DFT results

Within r2SCAN, Zr5In2Ge2 [Cmce] is found to have a Ge quadrupolar coupling magnitude of 29.6 MHz and a highest nuclear quadrupole resonance frequency of germanium of 4.92 MHz.

Within r2SCAN+rVV10, Ce₂LiRb₃S₆ [C2/m] is found to have a m*_DOS (electrons) of 25 m_0, an effective conduction band density of states (300 K) of 3.2e+21 per cm³, a splitting between the lowest and second-lowest conduction bands of 0.00 eV, an effective mass (holes) of 3.3 m_0, a valence-band density-of-states effective mass of 10 m_0 and an effective density of states for holes at T = 300 K of 8.5e+20 per cm³.

Ni₃Si₅Tm₂ [Ibam] was studied in r2SCAN, where its Tm-5d N(EF) per eV per Tm atom equals 0.28, its Ni-3d N(EF) per eV per Ni atom equals 0.25 and its Si-3p N(EF) per eV per Si atom equals 0.17.

Ir₃V [Pmmn] was studied in r2SCAN, where its R at λ = 450 nm equals 68 %, its R at λ = 550 nm equals 66 %, its R at λ = 633 nm equals 64 % and its R at λ = 650 nm equals 64 %.

Ti6CoNi5 [C2/m] was studied in r2SCAN, where its electric field gradient (EFG) Vzz at cobalt nuclei equals 2.12 ×10²¹ V/m², its asymmetry parameter η of the Co EFG tensor equals 0.91, its Co quadrupolar coupling magnitude equals 21.5 MHz and its highest nuclear quadrupole resonance frequency of cobalt equals 4.21 MHz.

CaFeLaO₆Sb [P1] was studied in r2SCAN+U, where its m*_DOS (electrons) equals 0.54 m_0, its effective conduction band density of states (300 K) equals 9.8e+18 per cm³, its ΔE to next CB (same spin) equals 0.69 eV, its effective mass (holes) equals 12 m_0, its valence-band density-of-states effective mass equals 8.6 m_0 and its effective density of states for holes at T = 300 K equals 6.3e+20 per cm³.

Within r2SCAN, ErFS [P4/nmm] is found to have a shear elastic modulus of 65.9 GPa, an E-modulus of 167 GPa, a Poisson's ratio σ of 0.27, a calculated density of 7.74 g/cm^3, a bulk modulus of 122 GPa and a universal elastic anisotropy (AU) of 0.13. As measured, it has a density of 7.63 g/cm³ (tetragonal PbFCl type, X-ray density).

Within r2SCAN+rVV10, Ba₃FeS₆U [R3̄c] is found to have an effective hole mass parallel to the ab plane of 15 m_0 and an effective hole mass along the crystallographic c axis of 5.4 m_0.

Br₂Cl₅Ge₂Tl₃ [I4/mmm] was studied in r2SCAN+rVV10 shifted to the HSE06 gap, where its ordinary refractive index at 589 nm equals 2.63 and its refractive index n in the crystallographic c direction at λ = 589 nm equals 2.69.

MnS₇Y₄ [Cm] was studied in HSE06, where its calculated direct gap Eg^dir equals 2.03 eV.

Within r2SCAN, Ti6Pd5Cu [Immm] is found to have a Ti-3d N(EF) per eV per Ti atom of 1.14, a Pd-4d N(EF) per eV per Pd atom of 0.27 and a Cu-3d N(EF) per eV per Cu atom of 0.18.

V2CrCo3 [Cmmm] was studied in r2SCAN, where its bulk resistivity times mean free path along the axis where the product is largest equals 20.3 ×10⁻¹⁶ Ω m².